Simulation summary

| formula | space group | system | theory | remark | result | experiment |
|---|---|---|---|---|---|---|
| (110)-oriented zinc blende GaP surface | F-43m, #216 | 21.1 Å film | PBE+D3 | - | EA 4.23 eV | electron affinity 3.45 eV (single crystal, (110) face, cleaved surface, approximate preliminary value, photoemission) |
| WMoGe2Si2 | Amm2, #38 | neutral vacant silicon site (next to 3 Ge, 3 Mo, 2 Si and 2 W), 36-atom cell, from the pure elements | GGA-PBE | - | defect formation enthalpy ΔH_f 2.20 eV | - |
| B2 AlRh | Pm-3m | - | AM05 | doubtful | DOS within ~0.4 eV of E_F 0.304 states/eV per atom | - |
| Pb2TeS | P4/mmm, #123 | - | HSE | doubtful: it includes the strain energy of another functional's geometry | mixing energy relative to PbS and PbTe in the Fm-3m structure 93.50 meV/atom | - |
| (010)-oriented YScInN3 surface | Imm2, #44 | 4.7 Å film | HSE | - | calculated E_g 2.24 eV | - |
| FeCo7 | P4/mmm, #123 | - | rSCAN | - | DOS within ~0.4 eV of E_F 0.741 states/eV per atom; degree of spin polarisation around E_F -67.40 %; maximum spin magnetic moment on a single atom 2.840 μ_B | - |
| TaMo3Se8 | Cm, #8 | two-dimensional (2D) nanosheet, 1 layer | vdW-DF-C09 | - | DOS within ~0.2 eV of E_F 0.388 states/eV per atom | - |
| RbNaH2O2 | Pm, #6 | under +1% of biaxial strain in the (001) plane (on the ordered crystal's own axes) | GGA-PBE | - | lattice parameter along the a axis 4.339 Å; lattice constant b 4.171 Å; c 6.130 Å | - |
| MoSTe | P-3m1, #164 | - | optB88-vdW | doubtful: it includes the strain energy of another functional's geometry | E_form -0.51 eV/atom | - |
| Hf2TeSe3 | P3m1 | - | PBE+D3(BJ) | - | DOS within ~0.4 eV of E_F 0.182 states/eV per atom | - |
| SnPbS2 | P4/mmm, #123 | - | r²SCAN | - | bulk modulus B_0 58 GPa | - |
| (101)-oriented Ta2Co surface | I4/mcm, #140 | 3.9 Å film | r²SCAN | doubtful: it includes the strain energy of another functional's geometry | surface energy 2.95 J m-2 | - |